Computed values

formula; space group; system; functional; remark; result
PbBiSe2F; P4/nmm, no. 129; -; SevenNet-l3i5 (machine-learned potential); -; "G_VRH 15.27 GPa; Hill-averaged Young's modulus 41.13 GPa; C11 78.52 GPa; C12 45.68 GPa; C13 27.92 GPa; C33 54.98 GPa"
ZnHgSe2; P-4m2; -; PBEsol+D3(BJ); -; "G_VRH 15.93 GPa; Hill-averaged Young's modulus 44.60 GPa; C11 96.74 GPa; C12 54.46 GPa; C13 70.20 GPa"
VNi3Se4; P-42m, no. 111; -; PET-OMat-S (machine-learned potential); -; "G_VRH 10.51 GPa; Hill-averaged Young's modulus 29.03 GPa; C11 54.05 GPa; C12 31.77 GPa; C13 27.62 GPa; C33 89.03 GPa"
LaHfNbO6; P312, no. 149; -; MACE-MPA-0 (machine-learned potential); -; "G_VRH 52.96 GPa; Hill-averaged Young's modulus 139.9 GPa; C11 248.2 GPa; C12 122.1 GPa; C13 85.46 GPa; C33 146.7 GPa"
RbTlHg2Sb2; P-3m1, no. 164; with the lattice vectors of CsTlHg2Sb2; DFT-r2SCAN; -; "G_VRH 11.55 GPa; Hill-averaged Young's modulus 29.56 GPa; C11 59.98 GPa; C12 33.12 GPa; C13 9.25 GPa; C33 20.12 GPa"
FePt3Pd12; P4/mmm, no. 123; -; EAM (force field); -; "G_VRH 60.08 GPa; Hill-averaged Young's modulus 165.2 GPa; C11 269.9 GPa; C12 196.2 GPa; C13 195.4 GPa; C33 264.0 GPa"
Y4AuAsSe2; Imma, no. 74; -; PET-OMAD-S (machine-learned potential); -; "G_VRH 34.17 GPa; Hill-averaged Young's modulus 89.48 GPa; maximum zone-centre vibrational frequency of the computational cell 203.9 cm^-1; ΔE vs. P2/m order 9.562 meV/atom; polycrystalline Poisson's ratio ν (Hill average) 0.309; longitudinal sound speed in the polycrystalline material 4.250 km s⁻¹"
Y4P3Bi; Pm-3m, no. 221; -; MACE-MPA-0 (machine-learned potential); -; "G_VRH 51.81 GPa; Hill-averaged Young's modulus 126.3 GPa; C11 180.3 GPa; C12 22.36 GPa; C44 38.83 GPa; polycrystalline Poisson's ratio ν (Hill average) 0.219"
Pb3Mg2Se2Te3; R3m, no. 160; -; PET-OMat-S (machine-learned potential); -; "G_VRH 22.29 GPa; Hill-averaged Young's modulus 57.16 GPa; C11 69.45 GPa; C12 28.25 GPa; C13 32.51 GPa; C33 69.05 GPa"
BaHfSb2O8; P-3m1, no. 164; -; MACE-MPA-0+D3(BJ) (machine-learned potential); -; "G_VRH 17.51 GPa; Hill-averaged Young's modulus 48.19 GPa; C11 116.9 GPa; C12 81.26 GPa; C13 31.12 GPa; C33 88.09 GPa"
Pt3Pd4; R3, no. 146; -; EAM (force field); -; "G_VRH 64.30 GPa; Hill-averaged Young's modulus 178.5 GPa; C11 365.2 GPa; C12 223.5 GPa; C13 207.8 GPa; C33 374.0 GPa"
CaMnF6; P312, no. 149; -; PBEsol+U; -; "G_VRH 18.28 GPa; Hill-averaged Young's modulus 49.62 GPa; max. atomic spin moment m_s 2.847 μ_B; E − E(R-3) 6.89 meV/atom; polycrystalline Poisson's ratio ν (Hill average) 0.357; longitudinal sound speed in the polycrystalline material 4.971 km s⁻¹"
CsRbNiC2; P-6m2; -; MACE-MPA-0 (machine-learned potential); -; "G_VRH 13.64 GPa; Hill-averaged Young's modulus 35.20 GPa; polycrystalline Poisson's ratio ν (Hill average) 0.290"
SrRu2O6; P-31m, no. 162; -; DFT-r2SCAN; -; "G_VRH 39.45 GPa; Hill-averaged Young's modulus 105.1 GPa; C11 228.6 GPa; C12 145.9 GPa; C13 60.58 GPa; C33 94.37 GPa"
La2Fe2Al2C; C2/m, no. 12; -; MACE-MPA-0 (machine-learned potential); doubtful: it relaxed to a cell whose proportions differ from the given one's by over 8%; "G_VRH 25.81 GPa; Hill-averaged Young's modulus 68.88 GPa; polycrystalline Poisson's ratio ν (Hill average) 0.334; longitudinal sound speed in the polycrystalline material 4.215 km s⁻¹; v_t (polycrystal) 2.102 km s⁻¹; θ_D from elastic constants 265.5 K"
Ca3Cu2Cd2P4; P-3m1; -; PET-OMAD-S (machine-learned potential); -; "G_VRH 44.03 GPa; Hill-averaged Young's modulus 108.9 GPa; C11 153.5 GPa; C12 48.23 GPa; C13 37.39 GPa; C33 91.15 GPa"
ordered TiAuAl0.5In0.5; P-4m2, no. 115; -; DFT-PBEsol; -; "G_VRH 52.64 GPa; Hill-averaged Young's modulus 138.5 GPa; C11 203.8 GPa; C12 71.87 GPa; C13 99.07 GPa"
Ni5GeSi; P4/mmm, no. 123; -; PET-OMat-S (machine-learned potential); -; "G_VRH 77.61 GPa; Hill-averaged Young's modulus 204.2 GPa; C11 259.2 GPa; C12 133.5 GPa; C13 155.2 GPa; C33 252.9 GPa"
Mo3Co3Cu; R3m, no. 160; -; EAM (force field); -; "G_VRH 32.02 GPa; Hill-averaged Young's modulus 88.71 GPa; C11 189.9 GPa; C12 94.67 GPa; C13 86.26 GPa; C33 250.9 GPa"
In2BiAs; P-4m2; -; DFT-r2SCAN; -; "G_VRH 20.37 GPa; Hill-averaged Young's modulus 53.12 GPa; C11 76.81 GPa; C12 23.42 GPa; C13 35.38 GPa; C33 64.42 GPa"
Pb2Sn2CdS5; R3m, no. 160; -; MACE-MPA-0 (machine-learned potential); -; "G_VRH 18.13 GPa; Hill-averaged Young's modulus 48.59 GPa; C11 71.08 GPa; C12 42.18 GPa; C13 40.12 GPa; C33 68.68 GPa"
Zr5NiZn4; P4/mmm, no. 123; -; MACE-MPA-0 (machine-learned potential); -; "G_VRH 36.83 GPa; Hill-averaged Young's modulus 99.27 GPa; C11 135.9 GPa; C12 96.13 GPa; C13 94.99 GPa; C33 134.7 GPa"
Ni7Ge; P-6m2, no. 187; -; SevenNet-l3i5 (machine-learned potential); -; "G_VRH 65.94 GPa; Hill-averaged Young's modulus 177.9 GPa; C11 292.2 GPa; C12 167.5 GPa; C13 130.6 GPa; C33 325.1 GPa"
CsRbPdC2; P3m1; -; DFT-r2SCAN; -; "G_VRH 12.65 GPa; Hill-averaged Young's modulus 33.61 GPa; C11 33.80 GPa; C12 18.23 GPa; C13 10.94 GPa"
BaCa2Cu2Al2; R-3m, no. 166; -; MACE-MPA-0 (machine-learned potential); doubtful: it relaxed to a cell whose proportions differ from the given one's by over 8%; "G_VRH 13.08 GPa; Hill-averaged Young's modulus 34.02 GPa; C11 59.24 GPa; C12 26.33 GPa; C13 26.12 GPa; C33 23.80 GPa"
yttrium titanium tantalate; P-31c, no. 163; -; DFT-PBEsol; -; "G_VRH 75.83 GPa; Hill-averaged Young's modulus 197.3 GPa; C11 320.8 GPa; C12 150.0 GPa; C13 108.8 GPa"
Mg2Ni8ZnAu; P-4m2, no. 115; -; PET-OMat-S (machine-learned potential); -; "G_VRH 59.23 GPa; Hill-averaged Young's modulus 156.3 GPa; C11 228.1 GPa; C12 92.66 GPa; C13 112.2 GPa; C33 208.6 GPa"
YRu; R-3m, no. 166; -; PET-OMAD-S (machine-learned potential); -; "G_VRH 27.45 GPa; Hill-averaged Young's modulus 75.84 GPa; E − E(CsCl-type) 330.3 meV/atom; polycrystalline Poisson's ratio ν (Hill average) 0.382; longitudinal sound speed in the polycrystalline material 4.209 km s⁻¹; v_t (polycrystal) 1.842 km s⁻¹"
Nb5Ag2; I4/mmm, no. 139; -; PET-OMat-S (machine-learned potential); -; "G_VRH 25.44 GPa; Hill-averaged Young's modulus 71.94 GPa; C11 188.8 GPa; C12 127.2 GPa; C13 110.2 GPa; C33 183.2 GPa"
Ta2W3Mo2; R-3m, no. 166; -; PET-OMat-S (machine-learned potential); -; "G_VRH 103.0 GPa; Hill-averaged Young's modulus 272.2 GPa; C11 387.2 GPa; C12 185.2 GPa; C13 190.6 GPa; C33 371.7 GPa"
Ta2RuCo3Ni2; Cmmm, no. 65; -; MACE-MPA-0 (machine-learned potential); -; "G_VRH 120.6 GPa; Hill-averaged Young's modulus 310.6 GPa; polycrystalline Poisson's ratio ν (Hill average) 0.288; longitudinal sound speed in the polycrystalline material 5.738 km s⁻¹; v_t (polycrystal) 3.130 km s⁻¹; θ_D from elastic constants 444.6 K"
Ti4CoCu3; Pmm2, no. 25; -; PET-OMat-S (machine-learned potential); -; "G_VRH 58.07 GPa; Hill-averaged Young's modulus 151.7 GPa; polycrystalline Poisson's ratio ν (Hill average) 0.306; longitudinal sound speed in the polycrystalline material 5.654 km s⁻¹; v_t (polycrystal) 2.989 km s⁻¹; θ_D from elastic constants 411.9 K"